Simulation summary

## rearranged form of amorphous HfO2 with F, then modified (added HF: 1.7 per nm²), recoil ejection of HfF5 from the surface, outward-normal kick to the whole HfF5 group incl. shared ligands, 1 Hf-O and 4 F-Hf bonds to the surface, Hf 1.84 Å below the highest atom, 1.19 nm² cell, 0 K, one trajectory, 10.25 eV recoil, departing fragment = kicked atoms plus ligands that stayed on them, minus any that broke away
r2SCAN molecular dynamics results
remark: may be off, as the trajectory didn't conserve energy well; a learned potential made the glass
force pulling the departing fragment back (at 221.8 fs): 1.10 eV/Å
force pulling the departing fragment back (at 283.3 fs): 0.31 eV/Å
force pulling the departing fragment back (at 355.3 fs): 0.26 eV/Å

## (100) silicon with a 2×1 dimer reconstruction and every dimer atom singly Br-terminated, etch step (*Si)SiBr3 + Cl2(g) → *SiCl + SiBr3Cl(g) (Cl2 breaking the last Si-Si back bond; once the site has reacted with 2 Br2), supercell cross-section 1.18 nm²
r2SCAN+rVV10 results
remark: not checked against measurements; includes the strain of a crowded layer; may include the relief of strain in an etched pit
reaction energy (from the separated reactants to the separated products): -5.45 eV

## H-covered Ge(001)-2×1, reaction Si2H6(g) + H* → Si2H5* + H2(g) (exchange with a surface group; the molecule's Si atom gives one of its own H atoms to the leaving group, and takes the surface's) at a surface Ge atom, 2.56 nm² cell
transition-state theory on ωB97M-V//r2SCAN+rVV10 with a CCSD(T) cluster correction results
remark: not checked against measurements
log10 of the rate of crossing the barrier in s⁻¹ (from the gas at 1 Torr, per free site, 300 °C): -13.5
log10 of the rate of crossing the barrier in s⁻¹ (from the gas at 1 Torr, per free site, 400 °C): -10.9
log10 of the rate of crossing the barrier in s⁻¹ (from the gas at 1 Torr, per free site, 500 °C): -9.0
log10 of the rate constant of crossing the barrier in s⁻¹ (from the adsorbed state, 300 °C): -6.8
log10 of the rate constant of crossing the barrier in s⁻¹ (from the adsorbed state, 400 °C): -3.7
log10 of the rate constant of crossing the barrier in s⁻¹ (from the adsorbed state, 500 °C): -1.4

## GaAs(110), with one OH on each top Ga and one H on each top As, etch step *AsH + HI(g) → I (on 1 Ga) + *AsH-H (HI splitting its H-I bond), 1.35 nm² cell
r2SCAN+rVV10 results
remark: the surface is metastable, as it has a lower form
length of the new As-H bond in the product: 1.50 Å

## reaction Rh(Me-amd)(CO)2* → Rh(Me-amd)(CO)* + CO* on Rh(111) precovered with 10.2 Si per nm², 1.57 nm² cell, Me-amd: N,N'-dimethylacetamidinate
RPBE//rev-vdW-DF2 results
remark: the barrier may be too high, as the path starts above the reactants' lowest state
energy of the transition state relative to the gas-phase reactant: -0.86 eV

## Ca,W-codoped polar orthorhombic Hf0.5Zr0.5O2 (Pca2₁) with 3.12% Ca and 3.12% W on the cation sites, σ = 0, Hf15Zr15CaWO64 SQS (one configuration), homogeneous P reversal through P4_2/nmc
LDA results
remark: the same calculation in r2SCAN+rVV10 missed its lab check; real films switch at far lower fields
intrinsic coercive field from the path's steepest slope (forward): 12.4 MV/cm
intrinsic coercive field from the path's steepest slope (backward): 12.7 MV/cm

## B1 magnesia, vacancy–fluorine defect pair (VO–FO), at the global minimum of its migration energy profile
PBEsol results
remark: the pair may not be bound; not checked against measurements
lowest principal value of the elastic dipole (positive if it expands the crystal) (charge +3, Fermi level at the valence band top): 9.2 eV
middle principal value of the elastic dipole (positive if it expands the crystal) (charge +3, Fermi level at the valence band top): 11.9 eV
highest principal value of the elastic dipole (positive if it expands the crystal) (charge +3, Fermi level at the valence band top): 11.9 eV

## tungsten (Pm-3n, No. 223), vacancy-assisted nickel migration, W-site substitutional–vacancy pair, vacancy also on the W site
RPBE on r2SCAN geometries results
remark: the same calculation in r2SCAN missed its lab check on differences between solutes
activation energy of diffusion with equilibrium vacancies: 6.15 eV
activation energy of diffusion at a fixed vacancy concentration: 2.68 eV

## In-Ga-Zn oxide (amorphous, 1:2:1 metal atomic ratio), O atom (bonded to 2 Ga and 1 Zn; 2.77 Å from the defect) at interstitial H (charge -1; as a hydroxyl; nearest metals Zn at 2.3 Å, Ga at 2.6 Å, In at 2.7 Å, In at 2.7 Å and In at 2.8 Å)
HSE06 on r2SCAN geometries results
remark: such values missed their lab check; a learned potential made the glass; metals trap two of the electrons, and in HSE06 such forms are almost never as stable as charge +1; includes a lasting rearrangement of the glass
quadrupole coupling C_Q of ¹⁷O: 5.08 MHz

## O vacancy filled by one H in amorphous In-Sn-Zn oxide, In:Sn:Zn atomic ratio 3:1:2, site average
DD-PBE0 results
remark: a learned potential made the glass; not checked against measurements
reaction energy per H of filling the vacancy from H2 gas (negative if favourable) (charge 0 when empty and +1 when filled, Fermi level at the conduction band minimum): -0.35 eV
reaction energy per H of filling the vacancy from H2 gas (negative if favourable) (charge +2 when empty and +1 when filled, Fermi level at the conduction band minimum): -0.33 eV

## gaseous GaMe2(nBu), name: butyldimethylgallium
binary-encounter-Bethe (BEB) theory on G0W0 levels//ωB97X-D3(BJ) results
remark: not checked against measurements
electron energy at the peak of the ionization cross section: 72 eV

## Pt2Si (I4/mmm), in tension along [001], other stresses relaxed
r2SCAN results
strain energy (at 15% tensile strain): 159.9 meV/atom